When a surface Hf atom (bonded to 6 O, and to N of the adsorbate; 0.9 Å below the adsorbate-free surface's top heavy atom) beside the adsorbed product of the step O-H* + O-Hf(NEtMe)3* → (O)2Hf(NEtMe)2* + HNEtMe (earlier: Hf(NEtMe)4 binds at O-H and loses NEtMe as HNEtMe) on hydroxylated (001) surface of monoclinic HfO₂ with 7.6 bridging OH groups per nm² (coverage 0.95 per nm²) is calculated with r²SCAN ΔSCF on r²SCAN+rVV10 geometries (remark: its lab check passed, but had no case like this; the product may have lower forms; less sure for a transition metal in a compound), the EB(Hf 4f7/2) − EB(substrate Hf 4f7/2) is -0.06 eV, the initial-state term of ΔEB(Hf 4f7/2) relative to the substrate line is -0.13 eV and the Hf 4f7/2 core-level shift from the substrate line (final-state part only) is 0.07 eV. We ran r²SCAN ΔSCF on r²SCAN+rVV10 geometries on a Hf atom (bonded to 3 N and 5 C) of intact adsorbed HfCp(NMe2)3 on bare (110) face of NiAl (coverage 1.08 per nm²) (remark: not checked against measurements; the hole is probably overscreened in this small cell; a charge-transfer final state, so the main line may lie higher; less sure for a transition metal in a compound) and found that its core-level Hf 4f7/2 binding-energy shift (relative to Hf bonded to 3 N and 5 C in gaseous HfCp(NMe2)3, after adding the adsorbate-free surface's work function) is 0.76 eV and its final-state (screening) part of the Hf 4f7/2 shift (relative to Hf bonded to 3 N and 5 C in gaseous HfCp(NMe2)3, after adding the adsorbate-free surface's work function) is -1.49 eV. When a Hf atom (in C10H9ClHf; bonded to 10 C and Cl, and to 3 Mo of the surface) of reacted HfCp2Cl2 (split into C10H9ClHf (on Mo), H (on Mo) and Cl (on Mo)) on clean Mo(110) (coverage 0.89 per nm²) is calculated with RPBE ΔSCF on r²SCAN+rVV10 geometries (remark: not checked against measurements; other products may be lower; less sure for a transition metal in a compound), the core-level Hf 4f7/2 binding-energy shift (relative to Hf bonded to 2 Cl and 10 C in gaseous HfCp2Cl2, after adding the adsorbate-free surface's work function) is -2.09 eV. We ran HSE06 ΔSCF on r²SCAN+rVV10 geometries on a Hf atom (bonded to 4 Cl, and to 2 As and Ga of the surface) of intact adsorbed HfCl4 on bare (110) face of GaAs (coverage 0.74 per nm²) (remark: not checked against measurements; less sure, as electrons probably drifted into a level that the hole pulls down; less sure for a transition metal in a compound) and found that its Hf 4f7/2 XPS peak shift in binding energy, referenced to Hf with 4 bonded Cl neighbours in HfCl₄ vapour is -2.12 eV. When a Hf atom (in C9H24HfN3O3; bonded to 3 N, and to 2 O of the surface) of the adsorbed product of the step O-Hf(NEtMe)3* + O3 → O-Hf(NEtMe)2(NMeCHMe-OOOH)* (earlier: Hf(NEtMe)4 binds at O-H and loses NEtMe as HNEtMe) on hydroxylated α-cristobalite SiO₂(101) (single silanols, 4.9 OH/nm²) (coverage 0.61 per nm²) is calculated with PBEsol ΔSCF on r²SCAN+rVV10 geometries (remark: not checked against measurements; the product may have lower forms; less sure for a transition metal in a compound), the Hf 4f7/2 binding energy shift relative to Hf bonded to 4 N in gas-phase Hf(NEtMe)4 is 0.78 eV. When a Hf atom (in C3H12HfN3; bonded to 3 N, and to 2 N of the surface) of the adsorbed product of the step N-Hf(NH2)(NEtMe)2* + NH3 → N-Hf(NH2)2(NEtMe)* + HNEtMe (earlier: Hf(NEtMe)4 binds at N-H and loses NEtMe as HNEtMe, then NH3 replaces the grafted group's NEtMe with NH2, releasing HNEtMe) on NH₂- and NH-covered beta-phase Si₃N₄(0001) (6.0 and 6.0 per nm², respectively) (coverage 0.67 per nm²) is calculated with HSE06 ΔSCF on r²SCAN+rVV10 geometries (remark: not checked against measurements; the product may have lower forms; less sure for a transition metal in a compound), the Hf 4f7/2 binding energy shift relative to Hf bonded to 4 N in gas-phase Hf(NEtMe)4 is -0.79 eV. We ran HSE06 ΔSCF on r²SCAN+rVV10 geometries on a Hf atom (in C9H24HfN3; bonded to 3 N, and to 2 O of the surface) of the adsorbed product of the step O-H* + Hf(NEtMe)4 → O-Hf(NEtMe)3* + HNEtMe on OH-terminated bixbyite In₂O₃(111) with a bridging OH density of 3.4 nm⁻² (coverage 0.56 per nm²) (remark: not checked against measurements; the product may have lower forms; less sure for a transition metal in a compound) and found that its Hf 4f7/2 binding energy shift relative to Hf bonded to 4 N in gas-phase Hf(NEtMe)4 is -0.82 eV. We ran PBEsol ΔSCF on r²SCAN+rVV10 geometries on a Hf atom (in C6H18HfN3; bonded to 3 N, and to 2 O of the surface) of the adsorbed product of the step O-H* + Hf(NMe2)4 → O-Hf(NMe2)3* + HNMe2 on hydroxylated monoclinic ZrO2(-111), with 4.5 bridging OH per nm² (coverage 0.75 per nm²) (remark: not checked against measurements; the product may have lower forms; less sure for a transition metal in a compound) and found that its Hf 4f7/2 binding energy shift relative to Hf bonded to 4 N in gas-phase Hf(NMe2)4 is -0.09 eV.